1. ScN (Fm-3m), in tension along [111], other stresses relaxed: r²SCAN (remark: past the first instability in r2SCAN) tensile Cauchy stress σ at a strain of 40% 92.7 GPa, tensile Cauchy stress σ at a strain of 42.5% 91.2 GPa, tensile Cauchy stress σ at a strain of 45% 90.0 GPa
2. cubic Al4Sb3As (P-43m), interstitial magnesium atom, an ordered alloy: r²SCAN+rVV10 Q_Bader(Mg), q = +2 1.63 e
3. amorphous In-Zn mixed oxide with a molar In-to-Zn ratio of 1:3, O atom (bonded to 1 In and 3 Zn; 3.52 Å from the defect) at an O vacancy with one H 2.1 Å away (charge -1; as H on metal; the missing O was bonded to 2 In and 2 Zn; the metals nearest to the vacant site are Zn at 1.7 Å, In at 2.0 Å, Zn at 2.3 Å, In at 2.6 Å and Zn at 2.6 Å): LAK on r²SCAN geometries (remark: such values missed their lab check; a learned potential made the glass; it may ionize in a larger cell; metals trap two of the electrons, and in HSE06 such forms are almost never as stable as charge +1) ¹⁷O quadrupole coupling constant (C_Q) -2.58 MHz
4. one Mn adatom on the Pt(111) surface biaxially compressed by 3%: GGA-PBEsol (remark: not checked against measurements) activation energy for adatom hopping along the easiest direction 0.134 eV
5. clean Pd(111), C atom (in C2H6N; bonded to 3 H and N; one of 2 alike) of the adsorbed product of the step Ti(NMe2)4 → Ti(NMe2)3* + NMe2*, coverage 0.95 per nm²: PBEsol ΔSCF on r²SCAN+rVV10 geometries (remark: its lab check passed, but had no case like this; the product may have lower forms) C 1s core-level binding energy (CLBE, Fermi-level reference, aligned to one measured peak) 284.94 eV
6. C (Fd-3m), Mg on C's site next to a vacancy of C, net spin 3 μB at charge -1 and 2 μB at charge -2: r²SCAN (remark: the spin is unsure; such values missed their lab check) PL band width W(0 K) for electron capture by the -1 state 0.20 eV
7. alpha-aluminium oxide, interstitial tungsten atom, net spin 1 μB at charge +5 and 0 μB at charge +4: HSE (remark: one charge is never the lowest (negative U); the same atoms are lower as another defect; it has rearranged away from the named sites; a lower electronic state was found; an unsure charge correction; one vibration describes it poorly; such barriers missed their lab check, and real ones can be far lower) electron capture barrier from Marcus theory (initial charge state +5) 1.77 eV, E_b,p (classical, CC diagram, q = +4 before capture) 0.21 eV, non-radiative hole-capture barrier by Marcus theory, starting from charge state +4 0.12 eV
8. hexagonal tungsten monocarbide (WC) (P-6m2), bromine diffusing interstitially, at rest Br takes a site of C and pushes that atom out, in the fastest direction, within the (001) plane: r²SCAN+rVV10 + harmonic transition-state theory on rescaled r²SCAN geometries and vibrations (remark: not checked against measurements; the small cell strains the interstitial, raising its energy; the small cell strains the saddle, raising its energy; one saddle of the network is mostly a move of host atoms, with an assumed prefactor; a lower path may have been missed; most of the impurity would be trapped at vacancies, so a measured diffusivity would be lower) base-10 logarithm of the diffusivity D (m²/s) at 100 °C -93.8, base-10 logarithm of the diffusivity D (m²/s) at 400 °C -55.1, base-10 logarithm of the diffusivity D (m²/s) at 800 °C -37.2, effective activation energy of diffusivity, −k_B d(ln D)/d(1/T), at 400 °C 6.43 eV, log10 D_0 (D_0 in m²/s, T = 400 °C) -7.0
9. trigonal niobium subnitride (Nb2N) (P-31m), V_Nb–Cl complex: r²SCAN (remark: not checked against measurements; the lowest interstitial has a host atom off its site, which may take a high barrier to reach; in the undisturbed crystal it would dissolve less, bind to vacancies more strongly and perhaps move faster) base-10 logarithm of the number of vacancies per host atom needed to bind half of the chlorine atoms at 100 °C -51.8, base-10 logarithm of the number of vacancies per host atom needed to bind half of the chlorine atoms at 400 °C -28.9, base-10 logarithm of the number of vacancies per host atom needed to bind half of the chlorine atoms at 800 °C -18.3
10. reaction Ir(hfac)(CO)2* + O* → Ir(hfac)(CO)* + CO2* on Ir(211), hfac: hexafluoroacetylacetonate: optB88-vdW//rev-vdW-DF2 (remark: the same calculation in rev-vdW-DF2 missed its lab check; only an estimate, as no saddle converged) transition-state energy relative to the separately adsorbed reactants 1.85 eV
11. amorphous Ga-Zn mixed oxide with a molar Ga-to-Zn ratio of 2:1, O atom (bonded to 3 Zn; 3.62 Å from the defect) at interstitial H (charge +1; as a hydroxyl; nearest metals Zn at 2.4 Å, Ga at 2.4 Å, Ga at 2.5 Å, Zn at 2.6 Å and Ga at 2.7 Å): LAK on r²SCAN geometries (remark: such values missed their lab check; a learned potential made the glass) ¹⁷O quadrupole coupling constant (C_Q) 4.72 MHz
12. amorphous In-Ga-Zn oxide (In:Ga:Zn = 2:3:1), O atom (bonded to 2 In and 1 Ga; 2.62 Å from the defect) at interstitial H (charge -1; as H on metal; nearest metals Ga at 1.7 Å, In at 1.9 Å, Ga at 2.8 Å, Ga at 3.0 Å and Ga at 3.0 Å): r²SCAN (remark: such values missed their lab check; a learned potential made the glass; usually not the lowest form at this charge) ¹⁷O quadrupole coupling constant (C_Q) 3.30 MHz, asymmetry parameter η of the electric field gradient tensor 0.37
13. amorphous In-Ga-Zn oxide (In:Ga:Zn = 3:2:1), O atom (bonded to 2 In and 2 Ga; 3.76 Å from the defect) at interstitial H (charge +1; as a hydroxyl; nearest metals In at 2.5 Å, Zn at 2.5 Å, Zn at 2.8 Å, In at 2.9 Å and In at 3.0 Å): r²SCAN (remark: not checked against measurements; a learned potential made the glass; without the cell's charged background, about 0.2 eV higher per unit of positive charge; with the core hole its sign may differ) initial-state ΔBE(O 1s) vs. the O mean in the defect-free film 0.83 eV, initial-state ΔBE(O 1s) vs. the same atom without the defect 0.17 eV
14. Ge–Ge bond scission in GeH(GeH3)(OH)-GeH3 (Ge cluster model) by aqueous HF2⁻ in the presence of NH4⁺, 3 further explicit waters, etchant at 1 mol/L, its parts already together, direct path with no adduct: ωB97M-V/SMD//B3LYP-D4 (remark: this method missed its lab check) Gibbs free energy of the reactant complex relative to the separated reactants at 25 °C 23.5 kJ/mol, TS Gibbs energy relative to the separated reactants at 25 °C (Ge-F formation, Ge-Ge rupture, H transfer) 137.0 kJ/mol, free energy of the product complex with respect to the isolated reactants at 25 °C 1.5 kJ/mol
15. hafnium zirconate (HfZrO4) (Pc), antimony on the hafnium site, polar orthorhombic phase, Hf and Zr in alternate (001) planes, charge 0, spin 1/2, about C1 symmetry, nucleus: Zr with 7 O at 2.05 to 2.31 Å, 3.6 Å from the atom with the most spin: PBEsol on HSE06 geometries (remark: this charge is never the stable one; the isotropic part lacks core polarization) anisotropic component (A∥ − A_iso)/2 of the ⁹¹Zr hyperfine tensor -0.34 MHz
16. molecular O2 trapped interstitially in an amorphous In/Ga/Zn oxide, In:Ga:Zn = 2:1:3, at a site beside a void where it rests at charge 0 as a triplet O2 molecule, with O bonded to no metal, and O bonded to Zn at 2.39 Å: HSE (remark: a learned potential made the glass; not checked against measurements, and a related check on crystals missed; one site in one model; includes a lasting rearrangement of the glass) effective correlation energy U_eff 0.07 eV
17. aqueous conversion of [Cu(C9H6NO)(H2O)] (T-shaped, singlet, ligand bound by 1 phenolic O and 1 ring N) to [Cu(C9H7NO)(OH)] (T-shaped, singlet, ligand bound by 1 phenolic OH and 1 ring N, protonated at coordinated phenolic O), balanced by liquid water; ligand, in any protonation state: 8-hydroxyquinolinate: ωB97M-V/SMD//B3LYP-D4 with 12 explicit outer waters and a learned potential's vibrations (remark: not checked against measurements; unsure by about 10 kJ/mol) change in standard Gibbs free energy at 25 °C 23.0 kJ/mol
18. zincblende GeSi, interstitial nitrogen atom, ordered model, charge -1: PBEsol (partly with r²SCAN force constants) + T-matrix (remark: not checked against measurements; from a small supercell, whose images affect the defect strongly; the real, disordered material conducts heat much less well) lowest phonon resonance frequency (sharp or broad resonance) in the scattering phase shifts 1.9 THz
19. Ti_Ru substitutional defect in amorphous Ru46W28N26, mean over sites: PBEsol on r²SCAN geometries (remark: not checked against measurements; a learned potential made the glass; other atoms move most in some hops; some hops don't start from their lowest state; only 2 sites gave a value; sites were chosen for an easy hop of the host's atom) migration energy for exchange with a neighbouring Ru vacancy 0.10 eV
20. clean Ru(0001), C atom (bonded to O and 2 C; one of 3 alike) of intact adsorbed Ru(acac)3, coverage 0.63 per nm²: RPBE ΔSCF on r²SCAN+rVV10 geometries (remark: its lab check passed, but had no case like this; partly dissociated, with a bond stretched by over 18%) C 1s core-level binding energy (CLBE, Fermi-level reference, aligned to one measured peak) 285.82 eV
21. gaseous Co(O2CH)2, name: bis(formato)cobalt: G0W0@ωB97X-D3(BJ)//ωB97X-D3(BJ) (remark: not checked against measurements) ionization energy of occupied level 19, counted from the highest, degenerate levels grouped 17.1 eV, ionization energy of occupied level 20, counted from the highest, degenerate levels grouped 17.5 eV, ionization energy of occupied level 21, counted from the highest, degenerate levels grouped 17.7 eV, ionization energy of occupied level 22, counted from the highest, degenerate levels grouped 20.9 eV, ionization energy of occupied level 23, counted from the highest, degenerate levels grouped 30.9 eV, ionization energy of occupied level 24, counted from the highest, degenerate levels grouped 34.1 eV
22. rupture of the Ge–O linkage of GeF3–OSi(OH)3 (a molecular model of germanium silicate) on reaction with HF in water, 3 further explicit waters, etchant at 1 mol/L, a second alternative to the lowest path found, associative path: PBE0-D3(BJ)/SMD//B3LYP-D4 (remark: this method missed its lab check; rough, as a constrained structure stands in for a saddle) activation free energy at 25 °C (largest rise from the reactants or any earlier minimum) 38.7 kJ/mol
23. amorphous In-Zn oxide (In:Zn = 5:1), O atom (neighbours Zn at 1.91 Å (which has 4 O), In at 2.11 Å (6 O), In at 2.15 Å (6 O)), defect-free, quenched sample 5, rearranged to a lower form, 1 eV broadening, energy scale calibrated to ZnO's measured peak: r²SCAN with half a core hole (remark: not checked against measurements; a learned potential made the glass) cross section at the 1st of 3 maxima in the O K-edge NEXAFS spectrum 0.99 Mb, σ_peak (O K-edge, 2nd of 3 peaks) 1.13 Mb, photoabsorption cross-section σ at the 3rd of 3 O K-edge peaks 0.38 Mb
24. intermediate of the gas-phase ligand exchange Ir(cod)Cp + AlCl3 → Ir(cod)Cl + AlCpCl2, singlet, with both the old and the new bonds; cod: 1,5-cyclooctadiene: ωB97X-D3(BJ) molar entropy at 298 K and 1 bar referenced to the isolated reactants -180.7 J/(mol K), total Hirshfeld charge of the reactant 1 fragment 0.20 e